DFT results

| Formula | Space group | System | Method | Remark | Result |
|---|---|---|---|---|---|
| Ru(PF3)3_ads on ruthenium (0001) | - | - | rev-vdW-DF2 | this method missed its lab check; some starts fell apart, so it may be short-lived | energy of formation from Ru(s), HF(g), PH3(g) and H2(g) -7.51 eV |
| amorphous SiN:H containing 20 at.% hydrogen (modeled as Si44N62H26) | - | reaction Si-N + NH3 → Si-NH2 + H-N of one molecule with one Si-N bond, for one representative 1.75 Å Si–N bond, attacked Si coordinated by 4 N, leaving N by 3 Si, at 116° and 125° to the breaking bond | r2SCAN on r2SCAN+rVV10 geometries | the same calculation in r2SCAN+rVV10 missed its lab check on reaction energies; the glass is a bond-switching model; the attacked bond doesn't fully break | E(product) − E(empty glass) − E(free molecule) 2.23 eV |
| hexagonal Hf5Ir3 | P6_3/mcm, #193 | r²SCAN geometry | HSE06 | - | resistivity–mean free path product for transport along a, constant-λ approximation 34.0 ×10⁻¹⁶ Ω m²; ρλ along the c axis at constant λ 13.7 ×10⁻¹⁶ Ω m²; ρλ product (constant mean free path, from the direction-averaged conductivity) 22.8 ×10⁻¹⁶ Ω m² |
| gaseous SnHCl2 | - | name: dichlorohydridotin | PBE0-D3(BJ)//ωB97X-D3(BJ) | not checked against measurements | vertical ionization energy 9.18 eV; adiabatic ionization energy 8.24 eV; vertical first electron affinity 2.45 eV; AEA 3.16 eV; anion VDE 3.58 eV |
| hydrolysis of SiF3–OSiH3 (a cluster mimicking SiO2) at the Si–O bond promoted by HF(aq) | - | 1 M etchant, 3 more waters treated explicitly, associative channel | r2SCAN-D4/SMD//B3LYP-D4 | this method missed its lab check | Gibbs free energy change at 25 °C on going from the separated reactants to transition state 4 (breaking of the Si-O bond) 33.9 kJ mol⁻¹; relative Gibbs energy of the post-reaction complex (25 °C, separated reactants as zero) 20.6 kJ mol⁻¹ |
| N interstitial in a TaN(001)/monoclinic HfO2(001)/TaN(001) stack | - | 2.2 angstrom from the electrode's outer atomic plane at interface no. 1, 7.5×10¹³ per square centimetre | LAK | one site in one model; includes another atom's leaving its site; includes a wider rearrangement of the stack; not checked against measurements | E_f(EF,electrode) relative to molecular N2 -3.29 eV |
| aluminum (100) surface, bare before adsorption, with 6.3 × 10¹⁴ Cl atoms/cm² adsorbed | - | reaction 1/2 Cl2(g) → Cl(surface), 1.27 nm^2 surface supercell | RPBE//r2SCAN+rVV10 | r2SCAN+rVV10 missed its lab check; a rebuilt layer, which a real surface needn't reach | mean energy change of the reaction on going from zero to this coverage -1.98 eV; mean reaction energy between 3.1 nm⁻² and this coverage -1.99 eV |
| wz-Al0.67Sc0.33N:Ca,Hf with 2.08% Ca and 2.08% Hf as percentages of all cation sites | - | fully relaxed, single Al30Sc16HfCaN48 SQS | HSE06 | the same calculation in r2SCAN+rVV10 missed its lab check | high-frequency dielectric constant perpendicular to the c axis 4.80; ε∞ parallel to c 5.03 |
| amorphous In-Ga-Zn-O (In:Ga:Zn = 2:1:2) | - | O atom (bonded to 1 In, 1 Ga and 2 Zn; 2.44 Å from the defect) at interstitial H (charge -1; as H on metal; nearest metals Ga at 1.7 Å, Ga at 1.8 Å, In at 2.7 Å, Zn at 3.0 Å and Ga at 3.3 Å) | r2SCAN | such values missed their lab check; a learned potential made the glass; usually not the lowest form at this charge | C_Q(¹⁷O) -2.43 MHz; EFG tensor asymmetry 0.67 |
| clean surface of InGaZnO4 in the amorphous phase | - | surface Ga atom (bonded to 4 O, and to N of the adsorbate; 1.8 Å below the adsorbate-free surface's top heavy atom) beside intact adsorbed Ti(NMe2)4, surface concentration Γ = 0.86 nm⁻² | PBEsol ΔSCF on r2SCAN+rVV10 geometries | its lab check passed, but had no case like this; one small patch, and a learned potential made the glass; its calibration, in a metal, may not carry over; at best metastable, as a reacted form is lower | BE(Ga 2p3/2) relative to E_vac of the surface prior to adsorption (single-line experimental calibration) 1122.50 eV |
| perovskite SrTiO3 with 2 Y for Ti and 1 O vacancy in 8 formula units | - | lowest arrangement found, stress-free, space group P1, pseudocubic axes a ≤ b ≤ c | r2SCAN+rVV10 | this method missed its lab check; the cell is polar, so this may be a frozen ferroelectric's response; omits the quantum motion that keeps real SrTiO3 non-polar | soft-mode frequency (E ∥ a) 162 cm⁻¹; soft-mode frequency ωs in the b direction 173 cm⁻¹; soft-mode frequency (E ∥ c) 72 cm⁻¹; ratio of the soft-mode dielectric strength to the ionic permittivity along a 0.11; fractional soft-mode contribution to ε_ion along b 0.10; fraction of the c-axis ionic permittivity due to the soft mode 0.09 |
| Al0.75Sc0.25N in the flat-layer P6_3/mmc-type hexagonal structure (planarity imposed), cation sites 6.25% occupied by Zr and 2.08% vacant for charge neutrality | - | fully relaxed, single Al32Sc12Zr3N48 SQS | r2SCAN | not checked against measurements | lattice parameter a 3.431 Å; c-axis lattice parameter 4.312 Å |
| one Na atom on defect-free freestanding single-layer GaS | - | where the adatom comes to rest | r2SCAN+rVV10 | the spin state depends on the k-mesh | Na magnetic moment (Hirshfeld) 0.01 Bohr magnetons; spin moment of the whole cell (N↑ − N↓) 1 Bohr magnetons |
| amorphous In2O3 | - | In atom (bonded to 6 O; to 5 O without the defect; 3.59 Å from the defect) at an O vacancy (charge 0; the missing O was bonded to 4 In; nearest metals In at 1.6 Å, In at 1.8 Å, In at 2.2 Å, In at 2.5 Å and In at 3.6 Å) | HSE06 on r2SCAN geometries | such values missed their lab check, which had only other elements; a learned potential made the glass | ¹¹⁵In quadrupolar coupling constant C_Q 131 MHz |
| Sn replacing In near the interface of an amorphous HfO2 layer on amorphous In2O3 | - | 0.3 Å from interface 1 on the amorphous In2O3 side | r2SCAN | one site in one model; shallow levels aren't counted | stable charge state across the a-In2O3 band gap 1 e |
| gas-phase abstraction Ir(acac)(cod) + H → Ir(cyclo[CH2CH2CHCHCH2CHCHCH])(acac) + H2 | - | acac: acetylacetonate, cod: 1,5-cyclooctadiene | transition-state theory with Eckart tunneling on ωB97M-V//ωB97X-D3(BJ) | not checked against measurements | log10 of the high-pressure-limit rate constant (cm³ molecule⁻¹ s⁻¹) at 100 °C -13.0; log10 of the high-pressure-limit rate constant (cm³ molecule⁻¹ s⁻¹) at 200 °C -12.5; log10 of the high-pressure-limit rate constant (cm³ molecule⁻¹ s⁻¹) at 300 °C -12.2; log10 of the high-pressure-limit rate constant (cm³ molecule⁻¹ s⁻¹) at 400 °C -11.9 |
| amorphous ternary oxide containing gallium and zinc in a mole ratio of 1 to 5 | - | O atom (bonded to 4 Zn; 3.25 Å from the defect) at interstitial H (charge +1; as a hydroxyl; nearest metals Zn at 2.3 Å, Zn at 2.4 Å, Zn at 2.5 Å, Zn at 2.7 Å and Zn at 3.0 Å) | r2SCAN | not checked against measurements; a learned potential made the glass; without the cell's charged background, about 0.2 eV higher per unit of positive charge; with the core hole its sign may differ | initial-state O 1s core-level binding energy shift relative to the O average in the defect-free film 0.28 eV; O 1s binding energy shift in the initial-state approximation, relative to the same atom without the defect 0.11 eV |
| cubic CoSi | P2_13, #198 | off-center substitutional H at the Co site | r2SCAN | - | point-defect relaxation volume from a 216-site supercell calculation -0.4 Å3; distance from the point-defect atom to the closest cobalt atom 1.60 Å; displacement of the H defect atom from its site center 1.39 Å; Bader charge of the H defect atom -0.20 e |
| YAG (Y3Al5O12) | Ia-3d | B on O's site | DD-RSH-CAM | this charge state isn't settled | closest boron–oxygen distance, charge state +1 1.54 Å; B off-site displacement, q = +1 1.36 Å; closest boron–oxygen distance, charge state 0 1.67 Å; B off-site displacement, q = 0 0.68 Å; closest boron–aluminum distance, charge state -1 1.98 Å; B off-site displacement, q = -1 0.16 Å |
| δ-phase ZnCl2(100) | - | reaction Zn* + N2H4(g) → Zn(N2H4)* at a top Zn atom (originally bonded to 4 Cl), 1.82 nm^2 surface supercell | RPBE//r2SCAN+rVV10 | not checked against measurements | ligand uptake energy (negative = exothermic) -0.28 eV |
| CrB-type AlZr | - | - | r2SCAN | not checked against measurements | open Fermi surface sheets as a percentage of total Fermi surface area 75 %; closed hole pockets, proportion of FS area 24 % |
| a-LaAlO3 | - | reaction La-O + NH3 → La-NH2 + H-O of one molecule with one La-O bond, at one 2.37 Å bond picked for a low product, with the attacked La bonded to 6 O, and the leaving O to 4 La at angles of 96°, 115° and 138° to the bond | r2SCAN+rVV10 | a learned potential made the glass; other bonds change too; the attacked bond doesn't fully break | zero-point energy (ZPE) contribution to the transition state energy, referenced to the isolated molecule and the empty glass 0.02 eV; ZPE correction to ΔE_rxn (relative to the separated gas molecule and glass) 0.10 eV |
| non-crystalline SiO2 carrying 4.1 OH per nm² of surface | - | O atom (in ClH2OSi; bonded to H and Si; donating an H bond to O) of the adsorbed product of the step O-SiHCl2* + H2O → O-SiHCl(OH)* + HCl (earlier: SiHCl3 binds at O-H and loses Cl as HCl), surface concentration Γ = 0.69 nm⁻² | HSE06 ΔSCF on r2SCAN+rVV10 geometries | not checked against measurements; one small patch, and a learned potential made the glass; the surface is metastable, as it has a lower form; the product may have lower forms | O 1s binding energy shift relative to O bonded to 2 H in gas-phase H2O -1.65 eV |
| SiMe(OMe)3 adsorbed on bare Cu(111) | - | coverage 1.14 × 10¹⁴ cm⁻², molecular state | r2SCAN+rVV10 | - | surface distortion energy 0.06 eV; E_def(adsorbate) 0.11 eV; interaction energy between the deformed adsorbate and the deformed surface -1.18 eV; nonlocal correlation contribution to the adsorption energy (dispersion) -0.61 eV |